Simulation summary

We ran r2SCAN meta-GGA on cleavage on the (110) plane of GaN [F-43m] (interlayer spacing 1.59 Å at the cut, mixed Ga/N termination on both faces) and found that its rigid decohesion energy at an opening of 1.05 Å is 3.245 J/m^2, its rigid decohesion energy at an opening of 1.4 Å is 4.000 J/m^2, its rigid decohesion energy at an opening of 1.9 Å is 4.595 J/m^2, its rigid decohesion energy at an opening of 2.6 Å is 4.933 J/m^2, its rigid decohesion energy at an opening of 3.6 Å is 5.065 J/m^2 and its rigid separation energy in the large-separation limit is 5.102 J/m^2.

We ran r2SCAN meta-GGA on cleavage through a sheet of Co on Ru sites in the (0001) plane of Ru [P63/mmc] (cobalt sheet concentration 5.26/nm², equivalent to 1 in every 3 primitive planar cells, neutral supercell, split at an interlayer distance of 2.13 Å) and found that its rigid decohesion energy at an opening of 0.25 Å is 0.459 J/m^2, its rigid decohesion energy at an opening of 0.45 Å is 1.142 J/m^2, its rigid decohesion energy at an opening of 0.55 Å is 1.511 J/m^2, its rigid decohesion energy at an opening of 0.65 Å is 1.879 J/m^2, its rigid decohesion energy at an opening of 0.9 Å is 2.745 J/m^2 and its rigid decohesion energy at an opening of 1.4 Å is 4.055 J/m^2.

When cleavage through a sheet of Ru on Ir sites in the (111) plane of Ir [Fm-3m] (ruthenium sheet concentration 3.91/nm², equivalent to 1 in every 4 primitive planar cells, neutral supercell, split at an interlayer distance of 2.22 Å) is calculated with r2SCAN meta-GGA (remark: may be of another magnetic state), the rigid separation energy in the large-separation limit is 5.320 J/m^2.

When cleavage on the (111) plane of FLi [Fm-3m] (split across an interplanar gap of 1.15 Å, exposing lithium on one face and fluorine on the opposite face) is calculated with r2SCAN meta-GGA, the rigid decohesion energy at an opening of 0.15 Å is 0.116 J/m^2, the rigid decohesion energy at an opening of 0.3 Å is 0.428 J/m^2, the rigid decohesion energy at an opening of 0.45 Å is 0.890 J/m^2, the rigid decohesion energy at an opening of 0.6 Å is 1.457 J/m^2, the rigid decohesion energy at an opening of 0.8 Å is 2.321 J/m^2 and the rigid decohesion energy at an opening of 1.05 Å is 3.480 J/m^2.